First-principles data

1. InNbP2Br2 (Pm), nanosheet, 2 layers: PBE+D3(BJ) average nearest-neighbour interatomic distance 2.532 Å, vertical height h between the lowest and highest atoms 9.309 Å, average interlayer spacing 6.055 Å
2. Mg2Zn2S3Se (P3m1), Sb replacing Se, under +1.6% of biaxial strain in the (0001) plane (on the ordered crystal's own axes), 1 in 4: AM05 (remark: doubtful: the moment doesn't fit the electron count, so bands are partly filled on this k-mesh) net μ_spin per cell 0.556 μ_B, maximum local spin moment 0.261 μ_B
3. HgZnSeTe (P3m1): PET-OMAD-S (machine-learned potential) elastic stiffness constant C44 14.97 GPa, Poisson's ratio (Voigt–Reuss–Hill average) 0.338, polycrystalline longitudinal elastic wave velocity v_l 3.235 km/s, transverse wave speed c_T in a polycrystalline solid 1.599 km/s, Θ_D (elastic) 175.4 K
4. Fe4Ni, (100) film, about 12 Å thick ({211} on the underlying cubic axes), with Mn for the outermost Fe: DFT (PBEsol) electron work function 4.5 eV